Calculated properties

At the LAK level, TaSeS (space group Pm) shows a N(E) within ~0.4 eV of E<sub>F</sub> of 0.480 states/eV per atom. According to DFT-r2SCAN, Ni<sub>9</sub>LuLa<sub>2</sub> (space group R-3m) has a N(E) within ~0.4 eV of E<sub>F</sub> of 0.932 states/eV per atom. According to DFT-r2SCAN, AgCu<sub>2</sub>La<sub>8</sub> (space group C2/m) (at the lattice parameters of La<sub>8</sub>Au<sub>2</sub>Ag) has a N(E) within ~0.4 eV of E<sub>F</sub> of 1.053 states/eV per atom. According to DFT-PBEsol, Au<sub>4</sub>MgP<sub>2</sub> (space group P4<sub>2</sub>/mnm) has a N(E) within ~0.4 eV of E<sub>F</sub> of 0.186 states/eV per atom. At the r2SCAN-L level, Nb4CoPt3Al4 (space group Pm) shows a N(E) within ~0.4 eV of E<sub>F</sub> of 0.619 states/eV per atom. At the rVV10 level, CoN<sub>2</sub> (space group P2<sub>1</sub>/c) (at the lattice parameters of IrN<sub>2</sub>) shows a N(E) within ~0.4 eV of E<sub>F</sub> of 0.543 states/eV per atom, a spin polarization ratio near the Fermi energy of -18.27 % and a maximum spin magnetic moment on a single atom of 0.745 Bohr magnetons. According to rev-vdW-DF2, AsS2 (space group P42nm) has a N(E) within ~0.4 eV of E<sub>F</sub> of 0.234 states/eV per atom. At the rVV10 level, VWNb<sub>2</sub>S<sub>8</sub> (space group Pmm2) shows a N(E) within ~0.4 eV of E<sub>F</sub> of 0.467 states/eV per atom and a maximum spin magnetic moment on a single atom of 1.015 Bohr magnetons. According to DFT-r2SCAN, Ni<sub>2</sub>MnAs (space group P4/mmm) ((001) in-plane biaxial strain of -2.4%) has a N(E) within ~0.4 eV of E<sub>F</sub> of 0.539 states/eV per atom, a spin polarization ratio near the Fermi energy of -8.73 %, a maximum spin magnetic moment on a single atom of 3.573 Bohr magnetons, an energy difference ΔE with respect to the unstrained lattice of 8.138 meV atom⁻¹ and an average in-plane stress (tensile positive) of -4.958 GPa. At the DFT (LDA) level, Ti2ZrMoS8 (space group P2/m) shows a N(E) within ~0.4 eV of E<sub>F</sub> of 0.453 states/eV per atom and a maximum spin magnetic moment on a single atom of 0.001 Bohr magnetons. According to DFT-PBEsol, Ga2B5N6P (space group R3m) has a N(E) within ~0.4 eV of E<sub>F</sub> of 0.049 states/eV per atom. At the DFT-PBEsol level, Sn<sub>3</sub>Si<sub>5</sub>C<sub>6</sub>Ge<sub>2</sub> (space group P3m1) shows a N(E) within ~0.4 eV of E<sub>F</sub> of 0.146 states/eV per atom. At the DFT-r2SCAN level, Ni<sub>2</sub>GeSe<sub>4</sub> (space group Fd-3m) shows a N(E) within ~0.4 eV of E<sub>F</sub> of 0.660 states/eV per atom, an elastic constant C<sub>11</sub> of 78.62 GPa, an elastic constant C<sub>12</sub> of 77.81 GPa and an elastic constant C<sub>44</sub> of 32.86 GPa. According to DFT-r2SCAN, Zr<sub>7</sub>C<sub>3</sub>N<sub>4</sub> (space group R-3m) (-1.5% [11-20] uniaxial strain) has a N(E) within ~0.4 eV of E<sub>F</sub> of 0.257 states/eV per atom, an energy difference ΔE with respect to the unstrained lattice of 3.965 meV atom⁻¹ and a uniaxial stress (tension positive) of -6.593 GPa. According to DFT-PBEsol, MnLa<sub>2</sub>O<sub>4</sub> (space group I4/mmm) has a N(E) within ~0.4 eV of E<sub>F</sub> of 0.293 states/eV per atom, a spin polarization ratio near the Fermi energy of -55.55 % and a maximum spin magnetic moment on a single atom of 3.182 Bohr magnetons. At the DFT (LDA) level, VCu<sub>2</sub>Te<sub>3</sub> (space group P2<sub>1</sub>/m) shows a N(E) within ~0.4 eV of E<sub>F</sub> of 0.553 states/eV per atom, a spin polarization ratio near the Fermi energy of 68.74 % and a maximum spin magnetic moment on a single atom of 1.270 Bohr magnetons.